Computed values

crystal	case	theory	mean N–C distance (defect N to 2 C neighbours) [Å]	bond length r(Si–N) in the defect centre [Å]
diamond (carbon)	Si_{C}-N_{C} pair, q = -1, point group Cs	HSE06 at r2SCAN's lattice	1.378	1.617